TaW2Mo (space group C2/c), (001) surface, 4.5 Å film by r²SCAN+rVV10 => electronic density of states near the Fermi level (within about 0.2 eV) 1.102 states/eV per atom
HfSeTe (space group P3m1), free-standing 2D crystal, 5 layers thick by PBE+D3(BJ) => electronic density of states near the Fermi level (within about 0.2 eV) 0.219 states/eV per atom
NiAs2 (nickel diarsenide) (space group Fm-3m) by PW91 => electronic density of states near the Fermi level (within about 0.2 eV) 0.292 states/eV per atom
Pd2CoTi3Ge3 (space group Amm2), (110) facet, 5.3 Å thin film by GGA-PBE => electronic density of states near the Fermi level (within about 0.2 eV) 0.767 states/eV per atom